DFT results

Crystal & System & Theory & Remark & Si-29 contact hyperfine constant [MHz] & A_dip(²⁹Si) (A∥ = A_iso + 2A_dip) [MHz] \\
\hline
Si & Ge-N pair (Ge_{Si}–N_{Si}), charge 0, spin 1/2, about C3v symmetry, nucleus: Si with 4 Si at 2.35 Å, 3.77 Å from the atom with the most spin, mean of 3 alike & HSE06 & sensitive to the k-mesh; the isotropic part lacks core polarization & -30.3 & -3.77 \\